the short-circuited Zr/wz-AlN/Zr heterostructure with all layers (0001)-oriented (8 cation planes thick, hcp Zr strained to fit the film, single domain) was studied in TASK on r2SCAN+rVV10 geometries (remark: the same calculation in HSE06 missed its lab check; an electrode reconstructed; an interface reacted), where its electron SBH at the interface on the tail side of the polarization vector equals 2.94 eV, its n-type SBH (polarization into the interface) equals 3.52 eV, its hole injection barrier at the electrode from which the polarization points away equals 3.09 eV and its Schottky barrier for holes ΦBp (P toward the contact) equals 2.50 eV.
a shorted BaTiO3-based FeCAP (P4mm phase, (001) orientation) with Ir(001) electrodes (16 cation planes thick, ending in TiO2 below and BaO above, fcc Ir strained to fit the film, abrupt single-domain model, polarized toward the top interface) was studied in LDA on r2SCAN+rVV10 geometries (remark: the same calculation in HSE06 missed its lab check; a band edge may be pinned at the Fermi level), where its electron SBH at the interface on the tail side of the polarization vector equals 0.28 eV, its n-type SBH (polarization into the interface) equals 0.66 eV, its hole injection barrier at the electrode from which the polarization points away equals 1.51 eV and its Schottky barrier for holes ΦBp (P toward the contact) equals 1.13 eV.
Within PBEsol on r2SCAN+rVV10 geometries, a short-circuited Al(111)/ZrO2(111)/Al(111) capacitor with the film in the ferroelectric Pca2_1 phase (sharp-interface monodomain model, 6 cation planes, fcc Al strained to the film's in-plane cell, cubic fluorite reference for P) (remark: the same calculation in HSE06 missed its lab check) is found to have an electron SBH at the interface on the tail side of the polarization vector of 0.68 eV, an n-type SBH (polarization into the interface) of 0.79 eV, a hole injection barrier at the electrode from which the polarization points away of 3.16 eV and a Schottky barrier for holes ΦBp (P toward the contact) of 3.05 eV.
a shorted SrNbO3(001)/KNbO3(001)/SrNbO3(001) MFM stack (tetragonal P4mm ferroelectric, SrO electrode termination) (single-domain NbO2-terminated slab, 17 cation layers thick, cubic perovskite SrNbO3 constrained to the slab's in-plane lattice, abrupt contacts) was studied in spin-polarized r2SCAN+rVV10 on geometries relaxed without spin (remark: the same calculation in HSE06 missed its lab check; sensitive to the k-mesh; carriers spilled into the film in r2SCAN+rVV10, so barriers and fields reflect a pinned band edge, not the interface; rough, as the potential in the film isn't linear), where its electron SBH at the interface on the tail side of the polarization vector equals -0.48 eV, its n-type SBH (polarization into the interface) equals -0.38 eV, its hole injection barrier at the electrode from which the polarization points away equals 2.44 eV and its Schottky barrier for holes ΦBp (P toward the contact) equals 2.34 eV.
a ferroelectric Pca2_1 Hf0.5Zr0.5O2(111) film sandwiched between Ru(0001) electrodes under short-circuit conditions (cation-ordered monodomain film of 6 cation layers, hcp Ru strained to the film lattice, sharp interfaces, P relative to cubic fluorite, top interface with 1/2 excess O per terminal cation, P toward the top electrode) was studied in r2SCAN+rVV10 (remark: the same calculation in HSE06 missed its lab check), where its electron SBH at the interface on the tail side of the polarization vector equals 1.90 eV, its n-type SBH (polarization into the interface) equals 2.44 eV, its hole injection barrier at the electrode from which the polarization points away equals 2.70 eV and its Schottky barrier for holes ΦBp (P toward the contact) equals 2.16 eV.
Within RPBE on r2SCAN+rVV10 geometries, a wurtzite GaN(0001) film sandwiched between O-terminated RuO2(101) electrodes under short-circuit conditions (monodomain film of 8 cation layers, rutile RuO2 electrodes strained to the film lattice) (remark: the same calculation in HSE06 missed its lab check; the electrode is strained by up to 5.2%; an electrode reconstructed; an interface reacted; in GaN, electron barriers came out too high and hole barriers too low) is found to have an electron SBH at the interface on the tail side of the polarization vector of 1.42 eV, an n-type SBH (polarization into the interface) of 0.68 eV, a hole injection barrier at the electrode from which the polarization points away of 0.63 eV and a Schottky barrier for holes ΦBp (P toward the contact) of 1.37 eV.
Within PBEsol on r2SCAN+rVV10 geometries, a shorted GaN thin-film capacitor (wurtzite structure, (0001) orientation) with WN(0001) electrodes terminated by tungsten (8 cation planes thick, NiAs-type WN strained to fit the film, single domain) (remark: the same calculation in HSE06 missed its lab check; an interface reacted; carriers spilled into the film in r2SCAN+rVV10, so barriers and fields reflect a pinned band edge, not the interface; in GaN, electron barriers came out too high and hole barriers too low) is found to have an electron SBH at the interface on the tail side of the polarization vector of -0.46 eV, an n-type SBH (polarization into the interface) of 0.06 eV, a hole injection barrier at the electrode from which the polarization points away of 2.35 eV and a Schottky barrier for holes ΦBp (P toward the contact) of 1.84 eV.
a shorted capacitor of wurtzite GaN (0001) between RhAl(110) electrodes (8 cation planes thick, CsCl-type RhAl strained to fit the film, abrupt single-domain model) was studied in PBEsol on r2SCAN+rVV10 geometries (remark: the same calculation in HSE06 missed its lab check; the electrode is strained by up to 7.4%; in GaN, electron barriers came out too high and hole barriers too low), where its electron SBH at the interface on the tail side of the polarization vector equals 0.36 eV, its n-type SBH (polarization into the interface) equals 1.04 eV, its hole injection barrier at the electrode from which the polarization points away equals 1.54 eV and its Schottky barrier for holes ΦBp (P toward the contact) equals 0.86 eV.
a ferroelectric Pca2_1 Hf0.5Zr0.5O2(001) film sandwiched between Mo(110) electrodes under short-circuit conditions (bcc molybdenum constrained to the film's in-plane cell, ordered alloy 8 cationic layers thick held at +1% biaxial strain, one domain, sharp interfaces, polarization defined against the cubic fluorite parent) was studied in PBEsol on r2SCAN+rVV10 geometries (remark: the same calculation in HSE06 missed its lab check), where its electron SBH at the interface on the tail side of the polarization vector equals 1.34 eV, its n-type SBH (polarization into the interface) equals 0.99 eV, its hole injection barrier at the electrode from which the polarization points away equals 2.70 eV and its Schottky barrier for holes ΦBp (P toward the contact) equals 3.05 eV.
Within LDA on r2SCAN+rVV10 geometries, a NiAl/ZrO2/NiAl capacitor (polar Pca2_1 (001) film, (110) electrodes, short-circuited) (8-cation-layer monodomain film, abrupt interfaces, CsCl-type NiAl electrodes strained to match, cubic fluorite as the polarization reference) (remark: the same calculation in HSE06 missed its lab check; the electrode is strained by up to 7.8%; an electrode reconstructed) is found to have an electron SBH at the interface on the tail side of the polarization vector of 1.15 eV, an n-type SBH (polarization into the interface) of 0.82 eV, a hole injection barrier at the electrode from which the polarization points away of 2.67 eV and a Schottky barrier for holes ΦBp (P toward the contact) of 3.00 eV.
Within HSE06 band edges on the r2SCAN+rVV10 line-up, a wurtzite Al0.67Sc0.33N(0001) film sandwiched between Ti-terminated TiN(111) electrodes under short-circuit conditions (8 cation planes thick, ordered alloy with zigzag chains of the rarer cation, rock-salt TiN strained to fit the film, abrupt single-domain model, with 1 N added for each outermost cation at its top interface, polarized toward the top interface) (remark: this method missed its lab check; the electrode is strained by up to 5.6%) is found to have an electron SBH at the interface on the tail side of the polarization vector of 1.00 eV, an n-type SBH (polarization into the interface) of 2.38 eV, a hole injection barrier at the electrode from which the polarization points away of 3.30 eV and a Schottky barrier for holes ΦBp (P toward the contact) of 1.91 eV.
Within PBEsol with a finer k-mesh on r2SCAN+rVV10 geometries, an MFM capacitor of tetragonal (P4mm) PbTiO3 (001) with its TiN(001) top and bottom electrodes shorted (17 cation planes thick, ending in PbO, rock-salt TiN strained to fit the film, abrupt single-domain model) (remark: the same calculation in HSE06 missed its lab check; the electrode is strained by up to 8.1%; carriers spilled into the film in r2SCAN+rVV10, so barriers and fields reflect a pinned band edge, not the interface) is found to have an electron SBH at the interface on the tail side of the polarization vector of -0.07 eV, an n-type SBH (polarization into the interface) of -0.01 eV, a hole injection barrier at the electrode from which the polarization points away of 1.77 eV and a Schottky barrier for holes ΦBp (P toward the contact) of 1.70 eV.
a shorted capacitor of polar (Pca21) Hf0.5Zr0.5O2 (001) between Ti-ended TiN(111) electrodes (8 cation planes thick, ordered alloy, rock-salt TiN strained to fit the film, abrupt single-domain model, polarization counted from cubic fluorite, with 1/6 O removed for each outermost cation at its top interface, polarized away from the top interface) was studied in spin-polarized r2SCAN+rVV10 on geometries relaxed without spin (remark: the same calculation in HSE06 missed its lab check; the film became distorted at an interface), where its electron SBH at the interface on the tail side of the polarization vector equals 0.77 eV, its n-type SBH (polarization into the interface) equals 0.50 eV, its hole injection barrier at the electrode from which the polarization points away equals 3.81 eV and its Schottky barrier for holes ΦBp (P toward the contact) equals 4.07 eV.
a short-circuited Pt(111)/wurtzite Ga0.67Sc0.33N(0001)/Pt(111) capacitor (8 cation layers thick, ordered alloy with minority cations in zigzag chains, fcc Pt strained to match the film, abrupt interfaces, single domain) was studied in PBEsol with a finer k-mesh on r2SCAN+rVV10 geometries (remark: the same calculation in HSE06 missed its lab check), where its electron SBH at the interface on the tail side of the polarization vector equals 1.85 eV, its n-type SBH (polarization into the interface) equals 2.11 eV, its hole injection barrier at the electrode from which the polarization points away equals 1.20 eV and its Schottky barrier for holes ΦBp (P toward the contact) equals 0.94 eV.
a shorted capacitor of polar (Pca21) HfO2 (001) between Ti-ended TiN(111) electrodes (6 cation planes thick, rock-salt TiN strained to fit the film, abrupt single-domain model, polarization counted from cubic fluorite) was studied in LDA on r2SCAN+rVV10 geometries (remark: the same calculation in HSE06 missed its lab check; the film is so thin that its interfaces distort its middle), where its electron SBH at the interface on the tail side of the polarization vector equals 0.88 eV, its n-type SBH (polarization into the interface) equals 0.98 eV, its hole injection barrier at the electrode from which the polarization points away equals 3.40 eV and its Schottky barrier for holes ΦBp (P toward the contact) equals 3.30 eV.
Within RPBE on r2SCAN+rVV10 geometries, a shorted SrRuO3(001)/PbTiO3(001)/SrRuO3(001) MFM stack (tetragonal P4mm ferroelectric, RuO2 electrode termination) (single-domain PbO-terminated slab, 9 cation layers thick, cubic perovskite SrRuO3 constrained to the slab's in-plane lattice, abrupt contacts) (remark: the same calculation in HSE06 missed its lab check; the film is so thin that its interfaces distort its middle; a band edge may be pinned at the Fermi level) is found to have an electron SBH at the interface on the tail side of the polarization vector of 0.74 eV, an n-type SBH (polarization into the interface) of 0.17 eV, a hole injection barrier at the electrode from which the polarization points away of 0.88 eV and a Schottky barrier for holes ΦBp (P toward the contact) of 1.45 eV.